DFT results

| Crystal | Symmetry | Theory | Cell volume per atom [A^3/atom] |
|---|---|---|---|
| HfNb3Mo2 | #123 | r2SCAN meta-GGA | 17.7 |
| Tl2HfW3O12 | #166 | r2SCAN meta-GGA | 15.6 |
| Ba3Mn2PtO9 | #166 | r2SCAN+U | 13.5 |
| La3GdO4Cl4 | #25 | r2SCAN meta-GGA | 19.1 |
| MnAl2Sb2(PO4)6 | #148 | r2SCAN+U | 12.1 |
| Gd3Lu5O12 | #1 | r2SCAN meta-GGA | 14.6 |
| Ag5ZnAl | #63 | r2SCAN meta-GGA | 17.1 |
| Ba3CrSb2O9 | #164 | r2SCAN+U | 13.8 |